DFT results

| Compound | Symmetry | System | Functional | Remark | ¹⁷O isotropic hyperfine coupling constant [MHz] | Electron–nuclear dipolar coupling constant T for ¹⁷O (A∥ = A_iso + 2T) [MHz] |
|---|---|---|---|---|---|---|
| α-Al₂O₃ | R3̄c | Niᵢ defect, charge -1, spin 1/2, about C1 symmetry, nucleus: O with 4 Al at 1.79 to 2.15 Å, 2.72 Å from the atom with the most spin | r2SCAN on HSE06 geometries | this charge is never the stable one; in a test radical the isotropic part was over 25% off the all-electron value | -67.8 | -3.25 |
| monoclinic HfO2 | P21/c | Mg on Hf's site next to Sn on Hf's site, charge -1, spin 1/2, about C1 symmetry, nucleus: O with 2 Hf at 1.97 to 2.06 Å and 1 Mg at 2.01 Å, 2.77 Å from the atom with the most spin | r2SCAN on HSE06 geometries | this charge is never the stable one; in a test radical the isotropic part was over 25% off the all-electron value | -6.35 | -5.50 |